DFT results

Crystal	Space group	System	Theory	Remark	Result
alpha-cristobalite SiO2 (101) surface carrying 4.9 × 10¹⁴ single silanols/cm²	-	band of the twist of CH2 bonded to two C (the lower in wavenumber of 2 such; one mode per cell) at the reacting site after the step Ru(chd)(CO)3 → Ru(chd)(CO)2* + CO (chd = 1,3-cyclohexadiene), 1.6 nm² surface cell	PBEsol	such values missed their lab check in r2SCAN+rVV10; the product may have lower forms	wave number (harmonic) 1156 cm-1
β-Si3N4(0001) with 6.0 NH2 and 6.0 NH per nm²	-	band of the bend of NH bonded to two Si (mixed with the wag of CH2 bonded to C and Si; one mode per cell) at the reacting site after the step N-H* + Si(nPr)(OMe)3 → N-Si(nPr)(OMe)2* + MeOH, 1.5 nm² cell	rev-vdW-DF2	such values missed their lab check in r2SCAN+rVV10; the product may have lower forms	wave number (harmonic) 1202 cm-1
hafnium dioxide	#29	Si-Al pair (Si_{Hf}–Al_{Hf}), charge -1, C1 symmetry, local vibrational mode: the highest of 3, mainly a stretch of O-Si	r²SCAN	its lab check passed, but had no case like this	wave number within the harmonic approximation 912 cm-1; harmonic wavenumber for ²⁸Si → ³⁰Si isotopic substitution at the Si atom of the defect 901 cm-1; ¹⁸O-labelled mode wavenumber in the harmonic approximation (label replacing one ¹⁶O at 1.64 Å from the Si of the defect) 900 cm-1